DFT results

* anatase TiO$_2$ co-doped with 1 Dy on Ti and 1 F on O sites per 8 formula units, minimum-energy configuration among those tried, stress σ = 0, SG Cm, ideal anatase axes a ≤ b: r2SCAN+rVV10 (remark: this method missed its lab check; the anatase cell is probably only metastable; the cell is polar, so this may be a frozen ferroelectric's response) fraction of the c-axis ionic permittivity due to the soft mode 0.20